Calculated properties

Ta₂NbSi₃C₆ (space group P3m1, #156), neutral Nb_Si (site 1 of 3), 36-atom supercell, referenced to the pure elements by LDA (remark: doubtful: it includes the strain energy of another functional's geometry) → defect formation enthalpy ΔHf 1.15 eV
Nb₂Ru₃In (space group P4/mmm, #123) by BEEF-vdW (remark: doubtful: it includes the strain energy of another functional's geometry) → formation energy per atom -0.23 eV atom⁻¹
Sn₃S₅Se, Bi_S (site 2 of 2) in a sheet, 1 out of 20 by r2SCAN → cell spin magnetic moment 1 μB, maximum atom-resolved spin moment 0.305 μB
VCo₇ (space group P6̄m2, #187), neutral v_Co (site 1 of 3), vanadium-rich, 24 atoms/cell by r2SCAN (remark: doubtful) → defect formation enthalpy ΔHf 2.05 eV